* scheelite-type silver pertechnetate, at 300 K: r2SCAN lattice contribution to the thermal conductivity 0.93 W/m·K, κ_lat without phonon-isotope scattering 0.93 W/m·K, lattice thermal conductivity at a grain size of 100 nm 0.89 W/m·K, lattice contribution to the thermal diffusivity 0.39 mm²/s, volumetric heat capacity at constant volume 2.36 MJ/(m³ K), heat-capacity-weighted anharmonic linewidth-to-frequency ratio in percent 6.9
* Li₂CdGeO₄ (space group Pmn2₁, no. 31), at 600 K: r2SCAN phononic part of the thermal conductivity for heat flow along the crystallographic a axis 4.7 W/m·K, b-axis lattice thermal conductivity 2.1 W/m·K, κL along c 3.0 W/m·K